With r2SCAN, we obtain for an O atom (bonded to 2 In and 1 Zn; 3.95 Å from the defect) at an O vacancy holding one H (charge -1; as H on metal; the missing O was bonded to 1 In, 1 Ga and 1 Zn; nearest metals Zn at 1.6 Å, Ga at 2.0 Å, In at 2.5 Å, Ga at 3.2 Å and Zn at 3.7 Å) in amorphous InGaZnO4 of low density (4.75 g/cm³) (remark: not checked against measurements; a learned potential made the glass; metals trap two of the electrons, and in HSE06 such forms are almost never as stable as charge +1; without the cell's charged background, about 0.2 eV higher per unit of positive charge; with the core hole its sign may differ) an initial-state O 1s binding-energy shift (relative to its element's mean in the defect-free film) of 0.18 eV and an initial-state O 1s binding-energy shift (relative to the same atom without the defect) of -0.09 eV.